compound & system & method & remark & activation energy E$_a$ (reference: reactants adsorbed separately) [eV] \\
\hline
surface step Mo(OH)Cl$_4$* + H* → MoCl$_4$* + H$_2$O* on the (110) face of molybdenum & - & r²SCAN+rVV10//rev-vdW-DF2 & the same calculation in rev-vdW-DF2 missed its lab check; only an estimate, as no saddle converged & 0.92 \\
surface step CH$_2$C(CH)O* + O* → CHC(CH)O* + OH* on the (10$\bar{1}$5) face of ruthenium & - & RPBE//rev-vdW-DF2 & - & 1.87 \\
the reaction N2H4* + Br* → NH2NH* + HBr* on W(110) & - & rev-vdW-DF2 & this method missed its lab check; a lower path, on which other bonds change too, may exist & 2.25 \\
reaction TiI4* + SiH3* → TiI3* + SiH3I* on the Si/Ti-terminated Ti5Si3(0001) surface & - & optB88-vdW//rev-vdW-DF2 & the same calculation in rev-vdW-DF2 missed its lab check; its magnetic state may differ from rev-vdW-DF2's; the program warned about an electronic state & 1.10 \\
formation of MoO(NH$_2$)Cl$_2$* and HCl* from MoO(NH$_2$)Cl$_3$* and H* on the (001) facet of β-Mo$_2$N terminated by both molybdenum and nitrogen & - & optB88-vdW//rev-vdW-DF2 & the same calculation in rev-vdW-DF2 missed its lab check; close to its periodic image, so may depend on the cell's size; probably too high; only an estimate, as no saddle converged & 1.31 \\
Cu(C$_2$H$_5$)* + H* -> Cu* + C$_2$H$_6$* on copper(111) & - & RPBE//rev-vdW-DF2 & the saddle is only one stage's, and another may be higher; DFT didn't follow the whole path & 0.73 \\
surface step Rh(CH$_2$CHCH$_2$)$_2$* + O* → Rh(CH$_2$CHCH$_2$)* + CH$_2$CHCH$_2$O* on the (111) face of rhodium & - & RPBE//rev-vdW-DF2 & only an estimate, as no saddle converged & 1.26 \\
surface step CH$_3$C(O)O* + O* → CH$_2$C(O)O* + OH* on the (211) face of iridium & - & r²SCAN+rVV10//rev-vdW-DF2 & the same calculation in rev-vdW-DF2 missed its lab check & 2.12 \\
surface step CH$_3$C(C)NCHC* + O* → CH$_2$C(C)NCHC* + OH* on the (111) face of nickel & - & RPBE//rev-vdW-DF2 & - & 1.42 \\
reaction MoCl* + H* → Mo* + HCl* on Mo/Si-terminated tetragonal MoSi2(110) & - & rev-vdW-DF2 & this method missed its lab check; a lower minimum lies just before the saddle & 2.08 \\
Langmuir–Hinshelwood step HI* + O* → OH* + I* on Ni/Si-terminated NiSi(111) & - & r²SCAN+rVV10//rev-vdW-DF2 & the same calculation in rev-vdW-DF2 missed its lab check & 0.11 \\
step in which adsorbed TiNF$_3$ and adsorbed H react to give adsorbed TiNF$_2$ and adsorbed HF on N/Ti-terminated TiN(100) & - & rev-vdW-DF2 & this method missed its lab check; freeing the products takes more than this barrier; a reactant or product has no intact minimum & 1.53 \\
the reaction Co(EtCp)* + H* → Co* + EtCpH* on Al/Co-terminated CoAl(110) & EtCpH: 1-ethylcyclopentadiene & rev-vdW-DF2 & this method missed its lab check; the saddle is only one stage's, and another may be higher; DFT didn't follow the whole path & 2.01 \\
the reaction Co(C2H5)Cl* + H* → CoCl* + C2H6* on Co(0001) & - & rev-vdW-DF2 & this method missed its lab check; the saddle is only one stage's, and another may be higher; DFT didn't follow the whole path & 0.71 \\
formation of Rh(CO)$_2$* and HCl* from RhCl(CO)$_2$* and H* on the Si-terminated (011) facet of MnP-type RhSi (b < a < c setting) & - & RPBE//rev-vdW-DF2 & - & 0.98 \\
reaction H2* + I* → HI* + H* on Al-terminated θ-CuAl2(001) & - & RPBE//rev-vdW-DF2 & only an estimate, as no saddle converged; the top lies below the separated reactants or products & 1.30 \\
the reaction NbH3Cp2* + H* → NbH3(Cp)* + CpH* on Si-terminated NbSi2(10-12) & - & RPBE//rev-vdW-DF2 & the saddle is only one stage's, and another may be higher; the barrier may be far too high, as the path may not begin at the reactant's lowest pose; DFT didn't follow the whole path & 1.97 \\
the reaction AlH(CH3)2* + TiBr4* → AlH(CH3)2Br* + TiBr3* on Al-terminated Al3Ti(110) & - & RPBE//rev-vdW-DF2 & the program warned about an electronic state & 0.44 \\
reaction Hf(Cp)* + H* → Hf* + CpH* on Si-terminated HfSi(210) (axes b < c < a) & - & optB88-vdW//rev-vdW-DF2 & the same calculation in rev-vdW-DF2 missed its lab check; only an estimate, as no saddle converged & 2.82 \\
reaction SiN(CH3)2* + H* → HN(CH3)2* + Si* on Si/Ti-terminated C54-TiSi2(131) (axes a < b < c) & - & RPBE//rev-vdW-DF2 & - & 1.05 \\
reaction Al(C2H5)3Cl* + Ti(N(CH3)2)2Cl* → Ti(N(CH3)2)2(C2H5)Cl* + Al(C2H5)2Cl* on Al-terminated γ-TiAl(110) & - & RPBE//rev-vdW-DF2 & DFT didn't follow the whole path & 1.54 \\
step in which adsorbed Ir(CH$_2$CHCH$_2$)$_3$ and adsorbed H react to give adsorbed Ir(CH$_2$CHCH$_2$)$_2$ and adsorbed CH$_3$CHCH$_2$ on Al/Ir-terminated IrAl(110) & - & rev-vdW-DF2 & this method missed its lab check; only an estimate, as no saddle converged & 0.94 \\